First-principles data

According to r²SCAN, a Clᵢ center in polar orthorhombic ZrO₂ (remark: the guest may have taken a host atom's site) has a distance from the Cl atom to its nearest neighbour, Zr (charge +1) of 2.39 Å, a distance from the Cl atom to its nearest neighbour, Zr (charge -1) of 2.39 Å and a distance from the Cl atom to its nearest neighbour, Zr (charge -2) of 2.40 Å.